First-principles data

We ran r²SCAN+D4 on the tetragonal LaCuOSe(100) surface (P4/nmm) (4.0 Å thick) and found that its electron affinity χ is 2.63 eV. We ran LDA on a two-dimensional crystal of monoclinic Ge2BiSb3Te8 (Pm) (1 monolayer) and found that its theoretical VBM–CBM gap is 0.29 eV. When the B2 AuMg(110) surface (9.2 Å thick) is calculated with LDA (VWN) (remark: doubtful: it includes the strain energy of another functional's geometry), the surface energy γ is 1.06 J/m2. We ran PBE on tetragonal Cu2ScN2I (I-4m2) and found that its unit-cell parameter a is 4.044 Å, its c-axis lattice parameter is 10.79 Å, its crystallographic density Dx is 6.151 g cm⁻³, its ⟨dNN⟩ is 2.190 Å and its minimum interatomic distance is 2.001 Å. When a Hf-for-Ta substitution (HfTa) in orthorhombic Ta2O5 (Pbam) (1 in every 8 substituted) is calculated with HSE06, the theoretical maximum bandgap in the neighbourhood of the Fermi energy is 3.929 eV and the theoretical HOMO-LUMO gap is 0.000 eV. As measured, undoped Ta2O5 (phase not stated) has a band gap of 4.0 eV. We ran r²SCAN on Ti3Cu2Al2 (I4mm) and found that its near-Fermi-level density of states (DOS, window half-width ≈ 0.4 eV) is 0.636 states/eV per atom. We ran PBE+D3(BJ) on monoclinic W3MoS6Se2 (Cm) and found that its directionally averaged hole effective mass (harmonic mean) is 0.695 m_0. When tetragonal Cu4Zn (I4/m) is calculated with SCAN, the near-Fermi-level density of states (DOS, window half-width ≈ 0.4 eV) is 0.274 states/eV per atom. When the cubic Ru3Sb(111) surface (Pm-3m) (9.0 Å thick) is calculated with PBE, the work function is 4.45 eV. When the trigonal Cu2AlGaO4(11-20) surface (P-3m1) (5.9 Å thick) is calculated with PBE+D3(BJ) (remark: doubtful: it includes the strain energy of another functional's geometry), the surface energy γ is 1.56 J/m2. When trigonal AuPdSn2 (P-3m1) is calculated with PBEsol, the near-Fermi-level density of states (DOS, window half-width ≈ 0.2 eV) is 0.365 states/eV per atom and the ⟨vF⟩ is 9.279 10⁵ m/s. We ran PBEsol on the 2H-LiNbS2(11-20) surface (P63/mmc) (8.3 Å thick) and found that its ⟨dNN⟩ is 2.432 Å, its slab thickness d between the centres of the outermost atoms is 6.884 Å and its minimum interatomic distance is 2.367 Å.